{"compound": "zinc beryllium telluride ZnBeTe₂", "space_group": "Pmn2₁, orthorhombic", "method": "GW (G0W0 from r²SCAN)", "calculated least direct gap [eV]": 3.08, "quasiparticle weight at valence top": 0.79, "quasiparticle weight at conduction bottom": 0.80, "calculated band gap with spin-orbit coupling [eV]": 2.72, "calculated least direct gap with spin-orbit coupling [eV]": 2.87}
{"compound": "CaZnSi₂O₆", "space_group": "C2/c, monoclinic", "method": "hybrid DFT (HSE06)", "calculated least direct gap [eV]": 6.18, "calculated band gap with spin-orbit coupling [eV]": 6.04}
{"compound": "cesium praseodymium zirconium selenide Cs₂Pr₂ZrSe₆", "space_group": "C2/m, monoclinic", "method": "hybrid DFT (HSE06)", "remark": "4f levels left out", "calculated least direct gap [eV]": 2.57}
{"compound": "Rb2AuBrF8", "space_group": "Immm", "method": "hybrid DFT (HSE06)", "calculated least direct gap [eV]": 4.19, "calculated band gap with spin-orbit coupling [eV]": 4.24, "calculated least direct gap with spin-orbit coupling [eV]": 4.27}
{"compound": "sodium cobalt indium fluoride NaCo₂InF₈", "space_group": "Cmmm, orthorhombic", "method": "hybrid DFT (HSE06)", "calculated least direct gap [eV]": 4.20}
{"compound": "Cs₆Au₂ClF₃", "space_group": "C2/m, monoclinic", "method": "r²SCAN+rVV10", "calculated least direct gap [eV]": 1.88, "calculated band gap with spin-orbit coupling [eV]": 1.82}
{"compound": "silver fluoride Ag₂F₅", "space_group": "C2/m, monoclinic", "method": "hybrid DFT (HSE06)", "calculated least direct gap [eV]": 1.77}
{"compound": "C₁₅H₁₂O₅", "space_group": "P1̄, triclinic", "method": "hybrid DFT (HSE06)", "calculated least direct gap [eV]": 3.27, "calculated band gap with spin-orbit coupling [eV]": 3.24}
{"compound": "zinc iron vanadium oxide ZnFe₂V₃O₁₁", "space_group": "P1̄, triclinic", "method": "hybrid DFT (HSE06)", "calculated least direct gap [eV]": 1.12}
{"compound": "Rb2K5Au3O2", "space_group": "I4/mmm", "method": "hybrid DFT (HSE06)", "calculated least direct gap [eV]": 1.60, "calculated band gap with spin-orbit coupling [eV]": 1.47, "calculated least direct gap with spin-orbit coupling [eV]": 1.55}
{"compound": "bismuth manganese sulfide Bi₂MnS₄", "space_group": "Fd3̄m, cubic", "method": "hybrid DFT (HSE06)", "calculated least direct gap [eV]": 2.63, "calculated band gap with spin-orbit coupling [eV]": 1.84}
{"compound": "C₈N₂F₄", "space_group": "P2₁2₁2₁, orthorhombic", "method": "hybrid DFT (HSE06)", "calculated least direct gap [eV]": 4.21, "calculated band gap with spin-orbit coupling [eV]": 4.21}